Computed values

Calculations on SiGeN2O in No. 4 with MACE-MPA-0 (machine-learned potential) yield a Si2N2O–Ge2N2O mixing energy (Cmc21 endmembers as reference) of 0.818 meV/atom. Calculations on ordered Si1.5Ge0.5N2O in No. 1 with PBE+D3 (remark: doubtful: it includes the strain energy of another functional's geometry) yield a Si2N2O–Ge2N2O mixing energy (Cmc21 endmembers as reference) of 2.842 meV/atom. Calculations on SiGe3N4O2 in P1 with DFT (PBE) yield a Si2N2O–Ge2N2O mixing energy (Cmc21 endmembers as reference) of 2.475 meV/atom.